DFT results

[HSE06 hybrid DFT] ordered Mg₀.₈Hg₀.₂Te (R3̄m), at 1 gigapascals: theoretical band gap = 0.00 eV